Task: estimate the r²SCAN result for ordered Hf0.5Ti0.5Ni3 (P4/mmm, No. 123).
Answer: energy of formation -0.5 eV per atom

Q: What does r2SCAN+U give for K3Mg2Ti2F13 (Immm, No. 71)?
A: The density is 2.94 g/cm³ and the energy above competing phases is 28 meV/atom.

Q: What does HSEsol give for Cd3In2S6 (R3, No. 146)?
A: The calculated band gap is 2.2 eV.

Q: What does r2SCAN+U give for LiBeMoO3 (Pc)?
A: The volume is 9 Å³ per atom.

Task: estimate the r2SCAN+rVV10 result for LiNbN2 (R-3m, No. 166).
Answer: volume 11 Å³ per atom

Task: estimate the r²SCAN result for CsK4Br5 (Immm).
Answer: net moment 0.0 μB per atom

Task: estimate the r²SCAN result for ScTi3B5O (Cmcm) (no spin).
Answer: shear modulus 211 GPa and Young's modulus 485 GPa

Task: estimate the r²SCAN result for Ta3Ni2SiC (Fd-3m, No. 227).
Answer: density 12.93 g/cm³, energy above competing phases 27 meV/atom, cohesive energy 7.13 eV/atom and states at Fermi level 0.44 per eV per atom

Task: estimate the DD-r2SCANH with spin-orbit coupling result for Rb2Li5B7O14 (Ama2, No. 40).
Answer: excess of the least direct gap over the band gap by DD-r2SCANH 0.26 eV

Q: What does r2SCAN+rVV10 give for TaReTe4 (Pmma, No. 51)?
A: The volume is 26 Å³ per atom.

As measured, HgCr2Se4 (spinel, Fd-3m) has a saturation moment per atom of 0.806 μB.
Task: estimate the r²SCAN result for HgCr2Se4 (Imma).
Answer: net moment 0.9 μB per atom

Q: What does r²SCAN give for K2PbCoO4 (C2)?
A: The volume is 18 Å³ per atom.